amorphous oxide with a metal composition of In:Ga:Zn = 3:2:1, In atom (bonded to 5 O; to 6 O without the defect; 3.69 Å from the defect) at interstitial H (charge -1; as a hydroxyl; nearest metals Zn at 2.6 Å, Ga at 2.6 Å, In at 2.8 Å, Ga at 2.9 Å and Zn at 3.3 Å) / HSE06 on r2SCAN geometries (remark: such values missed their lab check, which had only other elements; a learned potential made the glass; metals trap two of the electrons, and in HSE06 such forms are almost never as stable as charge +1; includes a lasting rearrangement of the glass) / ¹¹⁵In NQCC (C_Q) 357 MHz
tetragonal (P42/nmc) ZrO₂ co-doped with 12.5 at.% Al and 12.5 at.% Ta (cation basis), fully relaxed, single Zr₂₄Al₄Ta₄O₆₄ SQS / r2SCAN+rVV10 (remark: this method missed its lab check; the tetragonal cell is distorted, and is tetragonal only on average) / energy difference from the polar Pca2_1 phase, E − E(Pca2_1) -22.7 meV per formula unit
periclase (magnesia), oxygen-site hydrogen (H_O) / DFT (r2SCAN) / Bader charge of the H atom in charge state +1 -0.88 e
amorphous form of InGaZnO₄, Zn atom (bonded to 4 O; 3.46 Å from the defect) at an O vacancy (charge +2; the missing O was bonded to 1 In and 2 Ga; nearest metals In at 2.1 Å, Ga at 2.6 Å, Ga at 2.7 Å, Ga at 2.8 Å and Zn at 3.0 Å) / LAK on r2SCAN geometries (remark: such values missed their lab check; a learned potential made the glass; includes a lasting rearrangement of the glass) / electric quadrupole interaction constant C_Q(⁶⁷Zn) 32.2 MHz
amorphous Al2O3 with 7.2 OH per nm², Mo(CO)6 adsorbed on a full inhibitor layer of (dimethylamino)trimethylsilane (bound by SiMe3(NMe2) + H* → SiC3H9* + C2H7N; 2.7 per nm²), less one molecule per cell,, 1.11 nm² cell, gas at 10 Pa / transition-state theory on ωB97M-V//r2SCAN+rVV10 (remark: not checked against measurements; one patch of a glass that a learned potential made; the slab has a lower form; with estimated vibrations) / base-10 logarithm of the equilibrium fractional coverage of the intact adsorbate at 250 °C, without reactions -6.1
surface vacancy on fcc Cu(331), bulk-truncated surface / DFT-PBEsol (remark: the same calculation in r2SCAN missed its lab check on pure metals' adatoms) / activation energy for migration along [1̄10] 0.64 eV / activation energy Q for diffusion in the [1̄10] direction, including formation and migration 0.95 eV / migration barrier across [1̄10] 1.36 eV / activation energy Q for diffusion across the [1̄10] direction, including formation and migration 1.67 eV
the gas-phase dissociative electron attachment e⁻ + SnCl3(NH2) → SnCl3 + NH2⁻ / CCSD(T)//ωB97X-D3(BJ) (remark: not checked against measurements) / thermochemical onset at 0 K 2.38 eV
amorphous oxide with a metal composition of In:Ga:Zn = 10:1:1, O atom (neighbours In at 2.09 Å (which has 5 O), In at 2.13 Å (4 O), Zn at 2.17 Å (4 O), In at 2.39 Å (5 O); 1.39 Å from the defect) at an O vacancy (charge +2; the missing O was bonded to 4 In; nearest metals In at 2.1 Å, In at 2.4 Å, In at 2.6 Å, In at 2.6 Å and Zn at 3.4 Å) / DFT (r2SCAN) (remark: such values missed their lab check; a learned potential made the glass) / ¹⁷O quadrupole coupling C_Q (eQV_zz/h) 2.46 MHz / η (EFG) 0.50
(0001) surface of β-Si₃N₄ with NH₂ and NH coverages of 6.0 and 6.0 nm⁻², N atom (in C7H13HfN2; bonded to 2 H and Hf; donating an H bond to N) of the adsorbed product of the step N-Hf(C5H5)(NMe2)2* + NH3 → N-Hf(C5H5)(NH2)(NMe2)* + HNMe2 (earlier: HfCp(NMe2)3 binds at N-H and loses NMe2 as HNMe2), surface concentration Γ = 0.67 nm⁻² / r2SCAN+rVV10 (remark: the product may have lower forms) / smallest bond length d(N–H) 1.01 Å / longest N–H bond length 1.02 Å / d(N–Hf) 2.02 Å / H···N hydrogen-bond length (as donor) 2.08 Å / z − z(top heavy atom of the adsorbate-free surface) 2.1 Å
gas-phase dissociation InMeEt⁻ → InMe + C2H5⁻ / ωB97M-V//ωB97X-D3(BJ) (remark: not checked against measurements) / dissociation energy D_0 2.38 eV
cubic Y2O3 [Ia-3], Si on Y's site, in its lowest form at each charge / DFT (r2SCAN) (remark: not checked against measurements) / relaxation volume of the defect with charge +1, electron chemical potential at the VBM -12.4 Å^3 / relaxation volume ΔV_rel of the +1 charge state, Fermi energy at the conduction band edge -8.0 Å^3 / minimum dE_f/dε over defect orientations for biaxial tensile strain in the (001) plane, q = +1, E_F at the VBM 75 meV/% / largest (most positive) strain derivative of the formation energy among defect orientations, (001) biaxial tension, charge state +1, Fermi level at the valence band maximum 134 meV/% / minimum ∂E_form/∂ε over orientations, uniaxial tension along [110] with lateral relaxation, charge state +1, Fermi level at E_v 3 meV/% / max ∂E_form/∂ε for [110] uniaxial stress, tension positive, maximum taken over orientations, charge state q = +1, ε_F = VBM 55 meV/%
amorphous oxide with a metal composition of In:Ga:Zn = 2:1:1, O atom (bonded to 4 In at 2.07 to 2.63 Å), defect-free, melt-quenched sample 5 / LAK on r2SCAN geometries (remark: such values missed their lab check; a learned potential made the glass) / ¹⁷O quadrupole coupling C_Q (eQV_zz/h) 2.30 MHz